Computed values

DFT (PBE) gives a Mn-for-Co substitution (Mn(Co)) (site 1 of 3) in RuCo5Al6 (P4/mmm) (1 in 10) a substitution energy of 1.0 eV.

revPBE predicts that a Si-for-As substitution (Si(As)) in AlAs (1 in 27) (remark: doubtful: it includes the strain energy of another functional's geometry) has a substitution energy of 2.1 eV.

MACE-MPA-0 (machine-learned potential) predicts that an O-for-N substitution (O(N)) in Zr2N (P4_2/mnm) (1 in 8) has a substitution energy of -1.6 eV.

DFT (PBEsol) predicts that a Bi-for-Ge substitution (Bi(Ge)) in ordered Si0.5Ge0.5 (Imm2) (1 in 16) has a substitution energy of 1.2 eV.

SevenNet-0 (machine-learned potential) gives a Br-for-S substitution (Br(S)) (site 2 of 2) in Pt2S2SeTe (P3m1) (1 in 8) (remark: doubtful: it includes the strain energy of another functional's geometry) a substitution energy of 0.0 eV.

DFT (LDA) predicts that a N-for-C substitution (N(C)) in TiNbC2 (R-3m) (1 in 14) (remark: doubtful: it includes the strain energy of another functional's geometry) has a substitution energy of -2.1 eV.

PET-OMAD-S (machine-learned potential) gives a Sc-for-Ta substitution (Sc(Ta)) in TaWS2Se2 (P-6m2) (1 in 4) (remark: doubtful: it includes the strain energy of another functional's geometry) a substitution energy of -0.4 eV.

DFT (PBE) gives In substituting for Hg (site 1 of 2) in MgHg4Te5 (F222) (1 in 12) (remark: doubtful: it includes the strain energy of another functional's geometry) a substitution energy of -0.1 eV.

PET-MAD-S 1.6 (machine-learned potential) gives a Te-for-As substitution (Te(As)) in InAl3AsPSb2 (Pmm2) (1 in 4) a substitution energy of 0.1 eV.

DFT (LDA) predicts that P substituting for O (site 1 of 8) in SiO2 (P1) (1 in 16) (remark: doubtful: it includes the strain energy of another functional's geometry) has a substitution energy of 5.9 eV.

MACE-MPA-0 (machine-learned potential) gives an O-for-N substitution (O(N)) (next to 3 Ge and 1 Si) in ordered Ge1.5Si1.5N4 (R-3m) (1 in 16) a substitution energy of -1.7 eV.

PET-MAD-S 1.6 (machine-learned potential) gives a Ge-for-Si substitution (Ge(Si)) (next to 4 Al, 1 Si and 5 W) in W2AlSi3 (P4mm) (1 in 12) a substitution energy of 0.6 eV.

DFT (PBE) gives Zr substituting for Y in YLuO3 (P3m1) (1 in 6) a substitution energy of 2.4 eV.

AM05 predicts that a Si-for-N substitution (Si(N)) in Zr3N4 (I4_1/amd) (1 in 16) (remark: doubtful: it includes the strain energy of another functional's geometry) has a substitution energy of 4.6 eV.

vdW-DF-C09 predicts that a Li-for-Cu substitution (Li(Cu)) in theta-CuGa2 (1 in 8) (remark: doubtful: it includes the strain energy of another functional's geometry) has a substitution energy of -0.3 eV.

DFT (r2SCAN) gives a Bi-for-Mg substitution (Bi(Mg)) in ordered Mg2Si0.5Ge0.5 (P4/mmm) (1 in 16) (remark: doubtful: it includes the strain energy of another functional's geometry) a substitution energy of 2.2 eV.

DFT (r2SCAN) predicts that a Se-for-S substitution (Se(S)) in BaNa2S2 (P-3m1) (1 in 12) has a substitution energy of 0.1 eV.

MACE-MPA-0+D3(BJ) (machine-learned potential) predicts that a S-for-As substitution (S(As)) in ordered AlP0.5As0.5 (R3m) (1 in 7) has a substitution energy of -1.2 eV.

MACE-MPA-0 (machine-learned potential) predicts that a Mn-for-Co substitution (Mn(Co)) in CoAl3 (P4/mmm) (1 in 8) has a substitution energy of 0.8 eV.

DFT (PBE) gives a Cd-for-Al substitution (Cd(Al)) (site 2 of 3) in Be2Al3GaO8 (Pm) (1 in 9) a substitution energy of 7.3 eV.

SevenNet-0 (machine-learned potential) gives a Ti-for-Bi substitution (Ti(Bi)) in a sheet of BiSbSeTe2 (1 in 4) a substitution energy of -1.7 eV.

DFT (LDA) predicts that a P-for-C substitution (P(C)) (site 2 of 5) in SiC (P3m1) (1 in 20) (remark: doubtful: it includes the strain energy of another functional's geometry) has a substitution energy of 2.4 eV.

DFT (PBEsol) gives Hf substituting for Nb (site 2 of 2) in LaYNb2O8 (C2) (1 in 4) (remark: doubtful) a substitution energy of 0.6 eV.

PBE+D3(BJ) predicts that a Zn-for-In substitution (Zn(In)) in InGaSSe (R3m) (1 in 7) has a substitution energy of 0.6 eV.